ordered PbZr$_{0.5}$Ti$_{0.5}$O$_{3}$ (I4mm, #107), (001) plane strained biaxially by -1%
functional: DFT-PBEsol
remark: doubtful
m$_{e}$*: 0.83 m₀

ordered Sn$_{0.75}$Ge$_{0.25}$O$_{2}$ (C2/m, #12), (010) plane strained biaxially by +3%
functional: DFT-PBEsol
m$_{e}$*: 0.18 m₀

Zn$_{3}$S$_{2}$Se (P3m1, #156), (0001) plane strained biaxially by +4.5%
functional: DFT-PBEsol
m$_{e}$*: 0.13 m₀

ordered Zr$_{0.25}$Ti$_{0.75}$O$_{2}$ (C222, #21), uniaxially strained by +1.5% along [001]
functional: GFN1-xTB (tight binding)
remark: doubtful
m$_{e}$*: 1.27 m₀

ordered Sn$_{0.5}$Si$_{0.5}$C (P6$_{3}$mc, #186)
functional: WC
m$_{e}$*: 0.30 m₀

CaZn$_{2}$N$_{2}$ (P-3m1, #164)
functional: DFT-PBE
m$_{e}$*: 0.10 m₀

HfZr2TiO8 (P2), +2.25% shear strain between [010] and [001]
functional: PBEsol+U
m$_{e}$*: 0.82 m₀

InGa3Se2S2 (P3m1), at 4 GPa
functional: optB86b-vdW
m$_{e}$*: 0.36 m₀

HfSiC$_{2}$ (P6$_{3}$mc, #186)
functional: DFT-PBEsol
m$_{e}$*: 0.49 m₀

LiZnP (F-43m), -1% biaxial strain in the (001) plane
functional: DFT-PBE
m$_{e}$*: 0.32 m₀

TiGeSi$_{4}$N$_{8}$ (F-43m, #216)
functional: GLLB-SC
remark: doubtful
m$_{e}$*: 2.33 m₀

PbSnO$_{2}$ (P4/nmm, #129)
functional: vdW-DF-C09
m$_{e}$*: 0.27 m₀